transition-state theory on HSE06-D3(BJ)//r2SCAN+rVV10 gives the reaction O-H* + AlMe2(OiPr) → O-AlMe2* + iPrOH (AlMe2(OiPr) = isopropoxodimethylaluminium) at a full inhibitor layer of (dimethylamino)trimethylsilane (bound by SiMe3(NMe2) + H* → SiC3H9* + C2H7N; 2.8 per nm²), less one molecule per cell, on OH-terminated amorphous SiO₂ (4.1 OH nm⁻²) (A = 1.45 nm², P = 10 Pa) (remark: not checked against measurements; from a constrained structure, not a true saddle; one patch of a glass that a learned potential made; the slab has a lower form; the true top may be higher; with estimated vibrations) a log10 of the net rate per site in s⁻¹, ignoring competing reactions (150 °C) of 4.3, a log10 of the net rate per site in s⁻¹, ignoring competing reactions (250 °C) of 3.7 and a log10 of the net rate per site in s⁻¹, ignoring competing reactions (350 °C) of 2.7.